Crystal, Space group, System, Functional, Remark, Log10 of the solubility in C atoms per host atom (100 °C), Log10 of the solubility in C atoms per host atom (400 °C), Log10 of the solubility in C atoms per host atom (800 °C)
Ag, Fm-3m, "C trapped at a vacancy, vacancies in equilibrium, under 1 bar each of CH4 and H2, if no compound forms", r2SCAN+rVV10 on rescaled r2SCAN geometries, not checked against measurements; a site further from the vacancy may bind it more, -71.9, -37.0, -20.5